Computed values

At the r²SCAN level, BeZn3S3Se (space group R3m) shows a harmonic mean of the directional hole effective masses of 0.433 m_e.
At the PBEsol level, Cu2CdSiSTe3 (space group Cm, no. 8) shows a harmonic mean of the directional hole effective masses of 0.165 m_e, a Hill-averaged shear modulus GH of 24.29 GPa, an E_VRH of 64.41 GPa, a Poisson's ratio (Voigt–Reuss–Hill average) of 0.326 and a polycrystalline longitudinal elastic wave velocity vl of 4.060 km/s.
At the LDA level, MgBe2HgTe4 (space group P-42m, no. 111) shows a harmonic mean of the directional hole effective masses of 0.209 m_e.
At the HISS level, SrCuAgGeS3Se (space group P1, no. 1) (remark: doubtful: this method may have relaxed the cell to another structure than the given one) shows a harmonic mean of the directional hole effective masses of 0.684 m_e.
At the LDA level, LiTiRhSn (space group F-43m, no. 216) (remark: doubtful) shows a harmonic mean of the directional hole effective masses of 1.077 m_e.
At the PBEsol+D3 level, Mg2SiSe4 (space group I-42m, no. 121) (remark: doubtful: it relaxed to a cell whose proportions differ from the given one's by over 8%) shows a harmonic mean of the directional hole effective masses of 0.957 m_e.
At the LDA level, InGaSe3 (space group P2_1/m, no. 11) shows a harmonic mean of the directional hole effective masses of 0.486 m_e.
According to PBEsol+U, Ba2HfOS3 (space group Immm) has a harmonic mean of the directional hole effective masses of 0.599 m_e, a Hill-averaged shear modulus GH of 38.18 GPa, an E_VRH of 98.07 GPa, a Poisson's ratio (Voigt–Reuss–Hill average) of 0.284 and a polycrystalline longitudinal elastic wave velocity vl of 4.708 km/s.
According to MN15-L, ScInN2 (space group P3m1) (remark: doubtful) has a harmonic mean of the directional hole effective masses of 0.455 m_e.
According to PBEsol, LiAgGa2Se4 (space group I-4, no. 82) has a harmonic mean of the directional hole effective masses of 0.369 m_e, a Hill-averaged shear modulus GH of 18.01 GPa, an E_VRH of 47.99 GPa, an elastic constant C11 of 64.33 GPa and an elastic constant C12 of 38.49 GPa.
At the OFR2 level, BiInSb2Se6 (space group R3m, no. 160) shows a harmonic mean of the directional hole effective masses of 0.714 m_e.
At the r²SCAN level, Be4CdZn3S8 (space group P3m1) shows a harmonic mean of the directional hole effective masses of 0.781 m_e.
According to AK13, Cd3Zn2Te5 (space group I-4m2) has a harmonic mean of the directional hole effective masses of 0.334 m_e.
At the MS0 level, RbAgS (space group P-6m2, no. 187) shows a harmonic mean of the directional hole effective masses of 0.375 m_e.
At the PBEsol level, Rb2HgGeSe4 (space group I-4, no. 82) shows a harmonic mean of the directional hole effective masses of 0.622 m_e.
At the MS-PBEl level, KGaTe2 (space group I4/mcm, no. 140) shows a harmonic mean of the directional hole effective masses of 0.623 m_e.
At the PBEsol level, Rb3KI4 (space group Cmmm, no. 65) shows a harmonic mean of the directional hole effective masses of 1.034 m_e, a Hill-averaged shear modulus GH of 5.46 GPa, an E_VRH of 14.11 GPa, a Poisson's ratio (Voigt–Reuss–Hill average) of 0.292 and a polycrystalline longitudinal elastic wave velocity vl of 2.293 km/s.
According to r²SCAN+D3(BJ)-ATM, LaScSe2O2 (space group Aea2) (remark: doubtful) has a harmonic mean of the directional hole effective masses of 0.522 m_e.
At the SCAN+rVV10 level, Cs3RbK2Au3Cl3 (space group Cm, no. 8) (remark: doubtful) shows a harmonic mean of the directional hole effective masses of 3.977 m_e.
At the r²SCAN level, In2Al2GaSb4As (space group Imm2, no. 44) shows a harmonic mean of the directional hole effective masses of 0.094 m_e.
At the r²SCAN level, Mg2Al3GaO8 (space group R-3m, no. 166) (remark: doubtful) shows a harmonic mean of the directional hole effective masses of 2.168 m_e.
At the LMBJ level, TiAuGa (space group F-43m, no. 216) (remark: doubtful) shows a harmonic mean of the directional hole effective masses of 0.974 m_e.
According to TASK, InAl3P3Sb (space group P3m1, no. 156) has a harmonic mean of the directional hole effective masses of 0.307 m_e.
At the r²SCAN+rVV10 level, W2Se3Te (space group Imm2, no. 44) (remark: doubtful) shows a harmonic mean of the directional hole effective masses of 0.604 m_e.
At the r²SCAN level, La4Ni3PtBi4 (space group P-43m, no. 215) shows a harmonic mean of the directional hole effective masses of 0.113 m_e, a maximum phonon frequency at Γ (simulation cell) of 157.4 cm-1 and a mixing energy relative to LaNiBi and LaPtBi in the F-43m structure of 8.191 meV/atom.
According to PBEsol, HgZn4S3Se2 (space group R3m, no. 160) (remark: doubtful: the gap is so narrow that the bands may be inverted) has a harmonic mean of the directional hole effective masses of 0.188 m_e.
According to optB88-vdW, BaPbSe2 (space group R-3m, no. 166) has a harmonic mean of the directional hole effective masses of 0.374 m_e.
At the MS2 level, CaCP2 (space group R-3m) shows a harmonic mean of the directional hole effective masses of 0.300 m_e.
At the WC level, Sr3ZnN2O (space group P4/mmm) shows a harmonic mean of the directional hole effective masses of 0.649 m_e.
At the optB86b-vdW level, Cu2CdSiSSe3 (space group Cm, no. 8) shows a harmonic mean of the directional hole effective masses of 0.281 m_e.
At the r²SCAN-L level, LiCuP2 (space group C2/m, no. 12) (remark: doubtful: the gap is so narrow that the bands may be inverted) shows a harmonic mean of the directional hole effective masses of 0.476 m_e.
According to PBEsol, CsGaPH (space group P3m1, no. 156) has a harmonic mean of the directional hole effective masses of 0.493 m_e, a Hill-averaged shear modulus GH of 25.02 GPa, an E_VRH of 61.67 GPa, an elastic constant C11 of 90.49 GPa and an elastic constant C12 of 23.60 GPa.